Simulation summary

ωB97M-V (Psi4) gives the insertion of P(NH2) into H3Si-SiH3 an E(TS) − E(separated reactants) for insertion of 6.84 kJ/mol, a ΔE of reaction of -215.37 kJ/mol and a singlet–triplet gap of the inserting species of 4.38 kJ/mol.
OrbMol (a learned potential, on PBE0 structures) predicts that the insertion of AlCl into H3Si-SnH3 has an E(TS) − E(separated reactants) for insertion of 97.43 kJ/mol, a ΔE of reaction of -12.83 kJ/mol and a singlet–triplet gap of the inserting species of 100.79 kJ/mol.
OrbMol (a learned potential, on PBE0 structures) gives H₃C–SnH₃ bond insertion by C(OH)(CH₃) an E(TS) − E(separated reactants) for insertion of 35.82 kJ/mol, a ΔE of reaction of -223.33 kJ/mol and a singlet–triplet gap of the inserting species of 135.38 kJ/mol.
OrbMol (a learned potential, on PBE0 structures) gives H₃Si–SiH₃ bond insertion by CHCl an E(TS) − E(separated reactants) for insertion of 1.37 kJ/mol, a ΔE of reaction of -387.79 kJ/mol and a singlet–triplet gap of the inserting species of 23.38 kJ/mol.
OrbMol (a learned potential, on PBE0 structures) gives the insertion of InCl into H3C-SiH3 an E(TS) − E(separated reactants) for insertion of 253.64 kJ/mol, a ΔE of reaction of 55.22 kJ/mol and a singlet–triplet gap of the inserting species of 149.00 kJ/mol.
OrbMol (a learned potential, on PBE0 structures) predicts that the insertion of Ga(OH) into H3C-SiH3 has an E(TS) − E(separated reactants) for insertion of 211.46 kJ/mol, a ΔE of reaction of -2.49 kJ/mol and a singlet–triplet gap of the inserting species of 137.86 kJ/mol.
OrbMol (a learned potential, on PBE0 structures) gives the insertion of SiFCl into H3C-SnH3 an E(TS) − E(separated reactants) for insertion of 72.46 kJ/mol, a ΔE of reaction of -171.27 kJ/mol and a singlet–triplet gap of the inserting species of 282.35 kJ/mol.
CCSD(T) at the basis limit gives the insertion of CHCl into H3C-GeH3 an E(TS) − E(separated reactants) for insertion of 39.86 kJ/mol, a ΔE of reaction of -352.36 kJ/mol and a singlet–triplet gap of the inserting species of 30.59 kJ/mol.
OrbMol (a learned potential, on PBE0 structures) gives H₃Si–SiH₃ bond insertion by B(OH) an E(TS) − E(separated reactants) for insertion of 73.54 kJ/mol, a ΔE of reaction of -169.91 kJ/mol and a singlet–triplet gap of the inserting species of 276.15 kJ/mol.